Computed values

[MS2] NiCu2Sn2 in P-6m2 (remark: doubtful: it includes the strain energy of another functional's geometry): formation energy = -0.16 eV atom⁻¹
[DFT-r2SCAN] Cs4SeTe in R-3m: formation energy = -1.26 eV atom⁻¹
[DFT-PBEsol] Ba2LuAsO6 in No. 225: formation energy = -2.73 eV atom⁻¹
[r²SCAN+D4] Sr2AlGa3S4Se4 in No. 6: formation energy = -1.40 eV atom⁻¹
[mBEEF] LaMg3 in No. 194 (remark: doubtful: it includes the strain energy of another functional's geometry): formation energy = -0.09 eV atom⁻¹; vs measured: LaMg3 (Fm-3m): formation enthalpy = -12.9 kcal/mol (298 K)
[BEEF-vdW] Mn2InGa2 in Cmmm (remark: not the ground state): formation energy = 0.09 eV atom⁻¹
[DFT-r2SCAN] MgYPtGe2 in No. 119: formation energy = -0.83 eV atom⁻¹
[SevenNet-l3i5 (machine-learned potential)] TaCu2Al in No. 123: formation energy = -0.07 eV atom⁻¹
[DFT-PBEsol] ScZr2N3 in No. 71: formation energy = -2.02 eV atom⁻¹
[DFT-PBEsol] GaAsS4 in No. 82: formation energy = -0.26 eV atom⁻¹
[DFT-r2SCAN] TiTa2V3N6 in P3m1: formation energy = -1.33 eV atom⁻¹
[DFT-r2SCAN] TaHfWMo in No. 216: formation energy = 0.01 eV atom⁻¹
[DFT (LDA)] SrSc2O4 in No. 227 (remark: doubtful: it includes the strain energy of another functional's geometry): formation energy = -3.67 eV atom⁻¹
[PET-OMAD-S (machine-learned potential)] HfLuB4 in No. 47: formation energy = -0.84 eV atom⁻¹
[SevenNet-l3i5 (machine-learned potential)] Hf3CN2 in No. 139: formation energy = -1.57 eV atom⁻¹
[r²SCAN+D3(BJ)-ATM] SrAgCuZn in No. 160: formation energy = -0.14 eV atom⁻¹
[DFT-HSE06] PtGe2 in No. 225: formation energy = -0.37 eV atom⁻¹
[DFT-r2SCAN] La2Cu in No. 166: formation energy = 0.07 eV atom⁻¹
[MACE-MPA-0+D3(BJ) (machine-learned potential)] LuGaAl2Se6 in No. 160: formation energy = -0.99 eV atom⁻¹
[DFT-PBEsol] Al3PAs2 in No. 119: formation energy = -0.48 eV atom⁻¹
[rSCAN] In2Al2NP3 in No. 38 (remark: doubtful: it includes the strain energy of another functional's geometry): formation energy = -0.48 eV atom⁻¹
[MS-PBEl] CuAl2-type Ta2Ni in No. 140: formation energy = -0.25 eV atom⁻¹
[AM05] KO2F2 in C2/m (remark: doubtful: it relaxed to a cell whose proportions differ from the given one's by over 8%): formation energy = -1.16 eV atom⁻¹
[DFT (LDA)] B2Al2PAs3 in No. 8 (remark: doubtful: it includes the strain energy of another functional's geometry): formation energy = -0.07 eV atom⁻¹